Computed values

Formula & System & Theory & Result \\
\hline
single Hf_Si defect 0.4 Å beneath the Si-terminated ZrSi$_{2}$(021) surface & axes c < a < b & rev-vdW-DF2 & Hf height above the topmost atoms of the clean surface 0.07 Å; off-site displacement of Hf 0.78 Å; r(Hf–nearest Si) 2.60 Å; r(Hf–nearest Zr) 2.85 Å; q$_{Bader}$(Hf) 0.67 e; Δr$_{max}$ (host atoms) 0.34 Å \\
Hf in place of one Si atom 0.5 Å below the Si/Ti-terminated C54-TiSi2(131) surface & axes a < b < c, Hf relaxes off the site & rev-vdW-DF2 & Hf height above the topmost atoms of the clean surface -0.17 Å; off-site displacement of Hf 0.80 Å; r(Hf–nearest Si) 2.70 Å; r(Hf–nearest Ti) 2.75 Å; q$_{Bader}$(Hf) 1.02 e; Δr$_{max}$ (host atoms) 1.16 Å \\